According to PET-OMat-S (machine-learned potential), FeZn2Al6 (P-62m, no. 189) (+1% equibiaxial strain in (0001)) has a volume of 15.3 Å³ per atom.